Simulation summary

r²SCAN+U and HSE06 run on BiCoO(PO4) (P2_1/c) finished: high-frequency dielectric constant ε∞ = 3.69, ionic dielectric constant = 9.78, index of refraction = 1.92, birefringence = 0.058, sub-bandgap reflectance = 0.099, αel = 11.6 Å³ per formula unit
DFT (r2SCAN) run on CaGeO3 perovskite (Pnma), at 600 K finished: κph ∥ a = 4.7 W/m·K, κL,b = 4.9 W/m·K, κL,c = 4.5 W/m·K